DFT results

crystal; space group; system; theory; result
Al3Ir2RuSc3; P-62m; under uniaxial strain of -3.6% in the [0001] direction, other dimensions fixed; DFT (PBEsol); "density of states within about 0.2 eV of the Fermi level 0.771 states/eV per atom; energy relative to the unstrained cell 12.71 meV/atom; uniaxial stress, positive in tension -7.200 GPa"
D019 V3Sn; P63/mmc; -1.5% biaxial strain in the (0001) plane, other dimensions held; SG4; "density of states within about 0.2 eV of the Fermi level 1.357 states/eV per atom; energy relative to the unstrained cell 8.405 meV/atom; mean in-plane stress, positive in tension -5.829 GPa"
Eu2O2Se; P-3m1; +4.5% uniaxial strain along [11-20]; DFT (PBEsol); "density of states within about 0.2 eV of the Fermi level 1.931 states/eV per atom; spin polarisation near the Fermi level 98.47 %; largest spin moment on one atom 6.119 μB; energy relative to the unstrained cell 10.86 meV/atom; uniaxial stress, positive in tension 4.359 GPa"
Ru3Mo2; P3m1; uniaxial [0001] strain of +1.5%; DFT-LDA; density of states within about 0.2 eV of the Fermi level 0.929 states/eV per atom